Simulation summary

Task: estimate the rev-vdW-DF2 result for the reaction SiH3CH3* → CH3* + SiH3* on Si-terminated MnP-type RhSi(011) (axes b < a < c) precovered with 4.4 CH2CHCH2 per nm² (1.58 nm² surface supercell) (remark: the barrier may be too high, as the path starts above the reactants' lowest state; the layer rearranges into a higher form than its reference, and a lower one may exist).
Answer: TS C···Si distance (bond cleavage) 2.37 Å, imaginary frequency of the transition state (magnitude, rigid slab) 411 1/cm, Bader charge on the adsorbate in the transition state (net) 0.06 e and ZPE correction to Ea,fwd -0.07 eV